HSE06 predicts that interstitial O near the interface of SiO2 on Si0.5Ge0.5(001) strained to Si (0.1 Å into the Si0.5Ge0.5 from interface 1, bonded to 2 Si at charge 0, bonded to 2 Si at charge -2) (remark: one site in one model; one charge is only metastable; its rebonding leaves an atom further out short of a bond; this method missed its lab check) has an Et − Ev (0/-2), a-SiO2 of 5.76 eV and a thermodynamic transition level (0/-2), energy below the conduction band minimum of amorphous SiO2 of 1.71 eV. HSE06 predicts that an O vacancy near the interface of SiO2 with the polar basal-plane faces of 4H-SiC, model 3 (0.8 Å into the a-SiO2 from interface 1, (0001) Si face of 4H-SiC in contact with SiO2, bonded to 2 Si) (remark: one site in one model; one charge is only metastable; this method missed its lab check) has an Et − Ev (+1/0), a-SiO2 of 1.46 eV and a thermodynamic transition level (+1/0), energy below the conduction band minimum of amorphous SiO2 of 6.01 eV. HSE06 predicts that nitrogen on the oxygen site near the interface of SiO2 on polar-face GaN (GaN(0001)/a-SiO2, Ga face, interface 1, 2.3 Å into a-SiO2, site coordinated by 2 Si) (remark: one site in one model; this method missed its lab check) has an Et − Ev (0/-1), a-SiO2 of 2.99 eV and a thermodynamic transition level (0/-1), energy below the conduction band minimum of amorphous SiO2 of 4.48 eV. HSE06 predicts that O interstitial near the amorphous Al2O3/amorphous SiO2 interface (5.6 Å past interface 1 into the amorphous SiO2, for q = +1 bound to 1 O + 1 Si, for q = -2 bound to 2 Si) (remark: one site in one model; a metastable level; not converged with the cell's size; this method missed its lab check) has an Et − Ev (-1/-2), a-SiO2 of 3.52 eV and a thermodynamic transition level (-1/-2), energy below the conduction band minimum of amorphous SiO2 of 3.95 eV. HSE06 predicts that an Al vacancy near the SiO2/Al0.25Ga0.75N interface, polar faces of Al0.25Ga0.75N (d = 1.4 Å from interface 2 into Al0.25Ga0.75N, (000-1) N-face of Al0.25Ga0.75N abutting SiO2, NN: 4 N) (remark: one site in one model; the defect moves or rebonds away from this site; includes a wider rearrangement of the stack; this method missed its lab check) has an Et − Ev (0/-1), a-SiO2 of 2.77 eV and a thermodynamic transition level (0/-1), energy below the conduction band minimum of amorphous SiO2 of 4.70 eV. HSE06 gives a-La2O3/a-SiO2 interface with a nearby oxygen vacancy (within a-SiO2, 4.6 Å beyond interface 2, first shell of 2 Si) (remark: one site in one model; a metastable level; this method missed its lab check) an Et − Ev (-1/-2), a-SiO2 of 6.64 eV and a thermodynamic transition level (-1/-2), energy below the conduction band minimum of amorphous SiO2 of 0.83 eV. HSE06 predicts that substitutional Ta on an Hf site near the amorphous HfO2/amorphous SiO2 interface (within a-HfO2, 0.1 Å beyond interface 2, first shell of 7 O) (remark: one site in one model; a metastable level; the glass itself may hold the carrier; includes a wider rearrangement of the stack; not converged with the cell's size; this method missed its lab check) has an Et − Ev (-2/-3), a-SiO2 of 5.08 eV and a thermodynamic transition level (-2/-3), energy below the conduction band minimum of amorphous SiO2 of 2.39 eV.